Within PBE, the (010) surface of Al2B2N3P [Cm] (4.0 Å film) is found to have a calculated minimum direct energy gap of 0.766 eV.
The (100) surface of HfW [Cmmm] (8.3 Å film) was studied in PBEsol, where its density of states N(E) averaged over approximately E_F ± 0.2 eV equals 1.229 states/eV per atom.
the ScGaMgO₄ (112̄0) surface [R3m] (8.3 Å thick film) was studied in PET-OMAD-S (machine-learned potential), where its surface energy per unit area equals 1.23 J/m2.
Within WC, rock-salt TiC [Fm-3m] is found to have a density of states N(E) averaged over approximately E_F ± 0.2 eV of 0.152 states/eV per atom and an average electron speed at the Fermi level of 5.612 10⁵ m/s.
Li₃Ag₂F₅ [Immm] was studied in PBEsol, where its V/N equals 10.5 Å^3/atom.
Within PET-MAD-S 1.6 (machine-learned potential), the wurtzite GaSb (101̄0) surface [P6₃mc] (7.5 Å thick film) is found to have a surface energy per unit area of 0.49 J/m2.
The (11-20) surface of wurtzite AlSb [P63mc] (4.4 Å film) was studied in LAK, where its valence band maximum below the vacuum level equals 5.46 eV. In experiments on AlSb (F-43m), the ionisation energy is 5.2 eV.
the BaSi (100) surface [Cmcm] (7.6 Å thick film) was studied in PBE, where its density of states N(E) averaged over approximately E_F ± 0.2 eV equals 0.883 states/eV per atom.